Calculated properties

crystal & symmetry & case & functional & remark & average nearest-neighbor outward relaxation at the defect site [Å] & greatest distance moved by any host atom [Å] \\
\hline
trigonal CrMoS$_2$Se$_2$ & P3m1 & neutral chromium vacancy defect (VCr), simulation box of 24 atoms & rev-vdW-DF2 & - & 0.014 & 0.195 \\
Cu2FeGeS4 & I-42m & neutral Fe-on-Ge antisite, 32-atom cell & GGA-PBE & not the ground state & -0.033 & 0.042 \\
hexagonal Hf$_2$S & P6$_3$/mmc & neutral sulfur vacancy defect (VS), simulation box of 24 atoms & GGA-PBEsol & - & -0.084 & 0.086 \\
monoclinic AgAl$_2$Cu & P2/m & neutral copper vacancy defect (VCu), simulation box of 32 atoms & GGA-PBE & - & 0.016 & 0.117 \\
rhombohedral Li$_{16}$N$_8$Nb$_2$O & R$\bar{3}$ & neutral lithium vacancy defect (VLi) (next to 6 Li and 4 N), simulation box of 27 atoms & GGA-PBE & - & -0.082 & 0.222 \\
Mg2CdHgTe4 & P1 & neutral Te vacancy (next to 2 Cd and 2 Mg), 32-atom cell & GGA-PBEsol & - & -0.199 & 0.900 \\
monoclinic Al$_3$Hf & C2/m & neutral aluminum on the hafnium site (AlHf), simulation box of 32 atoms & r²SCAN & - & -0.024 & 0.071 \\
monoclinic ordered Si$_{1.5}$Ge$_{0.5}$C & C2 & neutral carbon vacancy defect (VC) (site 2 of 3), simulation box of 36 atoms & GGA-PBE & - & 0.076 & 0.452 \\
β-ClNZr & - & neutral zirconium vacancy defect (VZr), simulation box of 24 atoms & PBE+D3(BJ) & doubtful: the cell may not be fully relaxed & 0.123 & 0.153 \\
trigonal LaO$_3$Y & P3m1 & neutral yttrium vacancy defect (VY), simulation box of 30 atoms & r²SCAN & - & 0.140 & 0.466 \\
rhombohedral C$_5$WZr$_4$ & R$\bar{3}$m & neutral carbon vacancy defect (VC) (site 2 of 3), simulation box of 30 atoms & GGA-PBE & - & 0.095 & 0.095 \\
orthorhombic AuNa$_4$Pb$_4$Pd$_3$ & C222 & neutral palladium on the sodium site (PdNa), simulation box of 24 atoms & GGA-PBEsol & - & -0.067 & 0.725 \\
tetragonal O$_4$PY & - & neutral oxygen vacancy defect (VO), simulation box of 36 atoms & r²SCAN & - & -0.154 & 0.161 \\
BaPd2As2 & P4/mmm & neutral Pd vacancy, 30-atom cell & r²SCAN & - & -0.028 & 0.059 \\
rhombohedral S$_2$SeZn$_3$ & R3m & neutral sulfur vacancy defect (VS) (site 1 of 2), simulation box of 24 atoms & GGA-PBEsol & - & -0.184 & 0.644 \\
Co7Al9 & Pm-3m & neutral Al-on-Co antisite (site 2 of 3), 32-atom cell & GGA-PBEsol & - & 0.089 & 0.091 \\